First-principles data

Formula; Theory; Remark; Result
ZrB2 on top of α-Ga2O3 (11-20); r2SCAN with HSE06 band edges; this method failed its lab check; "electron injection barrier 0.47 eV; hole injection barrier 4.15 eV"
cubic SrTl (110)/orthorhombic SrSnO3 (001) contact; r2SCAN+rVV10 with HSE06 band edges; this method failed a lab check: a barrier's change between two metals on one substrate; "electron injection barrier 0.21 eV; hole injection barrier 3.36 eV"
hexagonal Hf5Al3N (10-10)/orthorhombic CdP2 (100) contact; r2SCAN+rVV10 with HSE06 band edges; this method failed a lab check: a barrier's change between two metals on one substrate; "electron injection barrier 0.92 eV; hole injection barrier 1.20 eV"
Ti0.6Ga0.4O1.1N0.47 on GaN; r2SCAN with hybrid band edges; "a learned potential made the glass; this method failed a lab check: barrier for electrons"; electron injection barrier 0.505 eV